First-principles data

We ran DD-r²SCAN on Ta_Hf-Y_Hf in o-HfO2 in Pca2_1 (lowest formation energy configuration for each q) (remark: not checked against measurements) and found that its E(+1/0) - E_VBM is 0.85 eV, its d(ET − EV)/dp, +1/0 level is -4 meV/GPa and its shift per unit pressure of the (+1/0) trap depth measured from the conduction band edge, EC − ET is 15 meV/GPa.
We ran DD-r²SCAN on Al_Si-Mg_Si in 4H-SiC (lowest formation energy configuration for each q) (remark: the spin is unsure; not checked against measurements) and found that its acceptor ionization energy (0/-1) is 0.86 eV, its d(ET − EV)/dp, 0/-1 level is 1 meV/GPa and its shift per unit pressure of the (0/-1) trap depth measured from the conduction band edge, EC − ET is 2 meV/GPa.
We ran HSE06 on the Tc_Al defect in α-Al2O3 in R-3c (net magnetization 1 μB (q = +3), 2 μB (q = +2)) and found that its E(+3/+2) - E_VBM is 0.31 eV and its E_CBM - E(+3/+2) is 7.81 eV.
When Mg_Ga-V_Ga in β-Ga2O3 (on a 4-coordinated Ga (⟨Ga–O⟩ = 1.84 Å) and a 6-coordinated Ga (⟨Ga–O⟩ = 2.00 Å), M = 1 μB (q = +1) and 2 μB (q = 0), metastable structure at q = +1, 0) is calculated with HSE06 (remark: the same atoms are lower as another defect; may be a broken-symmetry spin state; one charge is never the lowest (negative U); the pair isn't bound at some charges), the E(+1/0) - E_VBM is 1.10 eV and the donor ionization energy (+1/0) is 3.11 eV.
We ran DD-r²SCAN on Al on Si's site next to interstitial H in HfSiO4 in I41/amd (in its lowest form at each charge) (remark: not checked against measurements) and found that its E(+1/0) - E_VBM is 1.04 eV, its d(ET − EV)/dp, +1/0 level is -4 meV/GPa and its shift per unit pressure of the (+1/0) trap depth measured from the conduction band edge, EC − ET is 28 meV/GPa.
When the Rh_As defect in monoclinic As2Se3 (4e Wyckoff site, 3 Se neighbours, mean distance 2.42 Å) is calculated with HSE06 (remark: less sure for a partly filled d or f shell), the acceptor ionization energy (0/-1) is 1.49 eV and the E_CBM - E(0/-1) is 0.55 eV.
We ran HISS on the Cu_Ge defect in tetragonal GeO2 (net magnetization 2 μB (q = -1), 1 μB (q = -2)) (remark: this method missed its lab check) and found that its E(-1/-2) - E_VBM is 2.76 eV and its E_CBM - E(-1/-2) is 2.28 eV.
When interstitial Ru in amorphous Ge2As3Se5 (most stable site in each amorphous cell, cell-averaged) is calculated with r²SCAN (remark: not checked against measurements; a learned potential made the glass; the guest binds to a flaw of the glass in some cells; inside a band), the E(+2/+1) - E_VBM is -0.11 eV.
We ran DD-RSH-CAM on F on S's site in zinc-blende ZnS in F-43m (remark: this method missed its lab check) and found that its E(+1/-1) - E_VBM is 3.06 eV and its E_CBM - E(+1/-1) is 1.03 eV.
We ran HSE06 on the Gd_Be defect in wurtzite BeO in P6_3mc (remark: the host's gap may be too narrow; this method missed its lab check; 4f levels left out) and found that its acceptor ionization energy (0/-1) is 8.16 eV, its E_CBM - E(0/-1) is 1.41 eV, its E(-1/-2) - E_VBM is 8.50 eV, its E_CBM - E(-1/-2) is 1.07 eV, its E(-2/-3) - E_VBM is 8.78 eV and its E_CBM - E(-2/-3) is 0.78 eV.
When the C_La defect in hexagonal La2O3 in P-3m1 (net magnetization 0 μB (q = -1), 1 μB (q = -2), metastable geometry for q = -1) is calculated with HISS (remark: it has rearranged away from the named sites; one charge is never the lowest (negative U); the same atoms are lower as another defect; this method missed its lab check), the E(-1/-2) - E_VBM is 4.99 eV and the E_CBM - E(-1/-2) is 0.90 eV.
We ran r²SCAN+rVV10 with HSE06 band edges on the K_Mo defect in 2H-MoTe2 in P6_3/mmc and found that its E(-1/-2) - E_VBM is 0.73 eV and its E_CBM - E(-1/-2) is 0.46 eV.
When the Ti_i defect in HfZrO4 in P-1 (ordered alloy) is calculated with G₀W₀@r²SCAN + r²SCAN relaxation energies (remark: a lower state may be missing; less sure for a partly filled d or f shell; a charge may not be stable; the carriers may be the host's own; the host's gap may be too narrow; not converged with the cell's size; not checked against measurements), the E(-1/-2) - E_VBM is 5.39 eV.
We ran r²SCAN on Al_Ga-V_Zn in InGaZnO4 in P2/m (cation-ordered cell, M = 1 μB at charge -1, M = 0 μB at charge -2) (remark: one charge is never the lowest (negative U); this method missed its lab check) and found that its E(-1/-2) - E_VBM is 0.52 eV and its E_CBM - E(-1/-2) is 1.28 eV.
When the P_Al defect in wurtzite AlN (net magnetization 1 μB (q = -1), 0 μB (q = -2)) is calculated with r²SCAN (remark: one charge is never the lowest (negative U); this method missed its lab check), the E(-1/-2) - E_VBM is 4.00 eV and the E_CBM - E(-1/-2) is 0.90 eV.
We ran PBEsol on r²SCAN geometries on interstitial Ir in amorphous Y2O3 (most stable site in each amorphous cell, cell-averaged) (remark: not checked against measurements; a learned potential made the glass) and found that its E(+3/+2) - E_VBM is 1.04 eV, its E(+2/+1) - E_VBM is 1.48 eV and its E(+1/-1) - E_VBM is 2.53 eV.
When Os on In's site in zinc-blende InP in F-43m (in its lowest form at each charge) is calculated with HSE06, the E(+1/0) - E_VBM is 1.04 eV, the d(ET − EV)/dp, +1/0 level is -10 meV/GPa and the shift per unit pressure of the (+1/0) trap depth measured from the conduction band edge, EC − ET is 99 meV/GPa.
We ran HSE06 on Ta on Ga's site in zinc-blende GaAs in F-43m (in its lowest form at each charge) and found that its E(+1/0) - E_VBM is 0.57 eV, its d(ET − EV)/dp, +1/0 level is -7 meV/GPa and its shift per unit pressure of the (+1/0) trap depth measured from the conduction band edge, EC − ET is 124 meV/GPa.
When a vacancy of Zr in ZrSiO4 in I41/amd (net spin 1 μB at charge -3 and 0 μB at charge -4) is calculated with HSE06 (remark: one charge is never the lowest (negative U)), the E(-3/-4) - E_VBM is 1.83 eV and the E_CBM - E(-3/-4) is 4.62 eV.
When P_N-Sc_Ga in wurtzite GaN in P6_3mc (net magnetization 1 μB (q = +1), 0 μB (q = 0)) is calculated with HSE06 (remark: the pair isn't bound at some charges), the E(+1/0) - E_VBM is 0.28 eV and the donor ionization energy (+1/0) is 2.94 eV.
We ran HSE06 on r²SCAN geometries on interstitial W in amorphous HfAl2O5 (most stable site in each amorphous cell, cell-averaged) (remark: not checked against measurements; a learned potential made the glass) and found that its E(+5/+4) - E_VBM is 2.33 eV, its E(+4/+3) - E_VBM is 3.38 eV, its E(+3/+2) - E_VBM is 3.79 eV and its E(+2/0) - E_VBM is 4.03 eV.
When Br on N's site in BN in F-43m is calculated with G₀W₀@r²SCAN + r²SCAN relaxation energies (remark: a charge may not be stable; the host's gap may be too narrow; not converged with the cell's size; not checked against measurements), the acceptor ionization energy (0/-1) is 6.31 eV.
We ran G₀W₀@r²SCAN + r²SCAN relaxation energies on the Pd_Al defect in luzonite-type Ga3AlAs4 (ordered alloy) (remark: less sure for a partly filled d or f shell; not converged with the cell's size; not checked against measurements) and found that its E(+1/0) - E_VBM is 0.34 eV.
We ran HSE06 on B_Si-Ge_Si in quartz (SiO2) in P3_221 (net magnetization 1 μB (q = -2), 0 μB (q = -3), metastable geometry for q = -2) (remark: it has rearranged away from the named sites; one charge is never the lowest (negative U); the pair isn't bound at some charges; an unsure charge correction) and found that its E(-2/-3) - E_VBM is 5.23 eV and its E_CBM - E(-2/-3) is 2.59 eV.